Computed values

Rb₂PdI₆ [No. 87] by hybrid DFT (HSE06) -> enthalpy of formation -0.9 eV atom⁻¹
TiNbRu₂ [No. 123] by DFT (PBEsol) -> elastic stiffness c33 336.4 GPa, elastic stiffness c44 81.92 GPa, ν_H 0.347, v_L (polycrystal) 6.072 km/s, polycrystalline shear wave velocity 2.937 km/s, θ_D from elastic constants 400.4 K
CaNi4Sb2 [P42/mnm], neutral H interstitial, 28-atom cell, from the pure elements by BLYP (remark: doubtful: it includes the strain energy of another functional's geometry) -> formation energy 0.1 eV
LaZrNi₈B₂ [No. 191], Zn incorporated on the Ni sublattice (12-fold site), sublattice concentration 1/24 by DFT (r2SCAN) -> electronic density of states near the Fermi level (within about 0.4 eV) 0.596 states/eV per atom
Fe₂Co₃Pt [No. 123], neutral Pt monovacancy, supercell size: 24 atoms by DFT (r2SCAN) -> electronic density of states near the Fermi level (within about 0.4 eV) 0.504 states/eV per atom, spin polarization near the Fermi level -50.86 %, total spin magnetic moment of the cell 47.01 μ_B, highest spin magnetic moment among all atomic sites 3.104 μ_B
FePt₂ [No. 139], (110) surface, d_slab = 9.6 Å by HSEsol -> calculated band-gap energy 0.0 eV
ZrTiSnS₆, Sb incorporated on the S sublattice (site 1 of 2) in a sheet, sublattice concentration 1/24 by r2SCAN+rVV10 (remark: doubtful) -> work function 5.7 eV
Y₃CuO₆ [No. 2], (110) surface, d_slab = 8.6 Å by SevenNet-l3i5 (machine-learned potential) -> E_surf 1.0 J m-2
FeSn₄ [No. 124], (101) surface, d_slab = 8.5 Å by hybrid DFT (HSE06) -> net magnetization 0.5 μ_B/atom
WMo₅C₃ [No. 8], neutral Mo monovacancy (site 4 of 5), supercell size: 36 atoms by HSE12s -> electronic density of states near the Fermi level (within about 0.4 eV) 0.399 states/eV per atom
TaW₅Mo₂ [No. 139], neutral Mo monovacancy, supercell size: 32 atoms by r2SCAN+SOC -> electronic density of states near the Fermi level (within about 0.4 eV) 0.454 states/eV per atom
Nb5Si3 [I4/mcm], Au substituting for Nb (11-fold site), 10% Au by DFT (PBEsol) -> electronic density of states near the Fermi level (within about 0.4 eV) 0.461 states/eV per atom
InSnBi [No. 107], (100) surface, d_slab = 5.4 Å by DFT (PBEsol) -> work function 3.8 eV
NiC4N6 [P42/mnm] by PBEsol+DMFT -> largest screened d-shell local moment in the paramagnetic phase 1.777 μ_B, instantaneous d-shell moment (maximum over sites) 1.850 μ_B
Ti2TaIr [P4/mmm], (110) surface, 4.4 Å film by DFT (LDA) (remark: doubtful: it includes the strain energy of another functional's geometry) -> E_surf 2.5 J m-2
MgCd₄Se₅ [No. 8], (010) surface, d_slab = 6.4 Å by hybrid DFT (HSE06) -> E_surf 0.4 J m-2
Zr₃NiO [No. 63] by hybrid DFT (HSE06) -> electronic density of states near the Fermi level (within about 0.4 eV) 0.475 states/eV per atom
Ba₄Ru₄As₃P [No. 107] by DFT (PBEsol) -> enthalpy of formation -0.7 eV atom⁻¹
VNiGa [No. 107], (110) surface, d_slab = 15.1 Å by DFT (PBEsol) -> calculated band-gap energy 0.0 eV
Zr₃Co₂Ga₄ [No. 174], neutral Co on the Ga site (9-fold site), supercell size: 27 atoms by r2SCAN+rVV10 -> electronic density of states near the Fermi level (within about 0.4 eV) 0.661 states/eV per atom
NbTi₂Te₆ [No. 12] by r2SCAN+rVV10 -> volume 28 Å^3/atom
TaIrRh [No. 194], neutral Ir on the Ta site, supercell size: 36 atoms by hybrid DFT (HSE06) -> electronic density of states near the Fermi level (within about 0.4 eV) 0.571 states/eV per atom
Fe₃As [No. 194] by r2SCAN+rVV10 -> electronic density of states near the Fermi level (within about 0.2 eV) 0.484 states/eV per atom, spin polarization near the Fermi level -32.31 %, highest spin magnetic moment among all atomic sites 2.805 μ_B
GeF₂ [No. 19], Sn incorporated on the Ge sublattice, x_Sn = 25% by r2SCAN+rVV10 -> calculated largest eigenvalue gap in the neighborhood of the Fermi level 4.061 eV, calculated occupied-unoccupied gap 4.061 eV
CaAl2B2O7 [R32], Sn substituting for Al, 1 in 8 by DFT (PBEsol) -> total spin magnetic moment of the cell 1 μ_B, highest spin magnetic moment among all atomic sites 0.209 μ_B
TbTlSe2 [R-3m] by PBEsol+U -> electronic density of states near the Fermi level (within about 0.2 eV) 1.159 states/eV per atom, average band velocity magnitude at E_F 0.801 10⁵ m/s, spin polarization near the Fermi level -95.82 %, highest spin magnetic moment among all atomic sites 5.796 μ_B
pyrite-type PtN₂, W incorporated on the Pt sublattice, sublattice concentration 1/8 by DFT (r2SCAN) -> substitution energy E_sub 1.0 eV
CaZrO₃ [No. 148] by hybrid DFT (HSE06) -> enthalpy of formation -3.4 eV atom⁻¹ [lab value: CaZrO3 (Pnma): formation enthalpy = -1765.2 kJ/mol (298 K)]
Cu₃P [No. 185], Sn incorporated on the P sublattice, sublattice concentration 1/6 by DFT (r2SCAN) -> electronic density of states near the Fermi level (within about 0.4 eV) 0.171 states/eV per atom
InGeGaTe₃ [No. 156] by DFT (PBEsol) -> unit-cell parameter a 4.254 Å, unit-cell parameter c 10.15 Å, density ρ 6.682 g/cm^3, mean distance to the closest neighbouring atom 2.963 Å, shortest interatomic contact 2.921 Å
Mn₂Al [No. 69] by hybrid DFT (HSE06) -> calculated band-gap energy 0.0 eV
LuLi3Ag2 [C2/m] by AM05 -> electronic density of states near the Fermi level (within about 0.4 eV) 0.533 states/eV per atom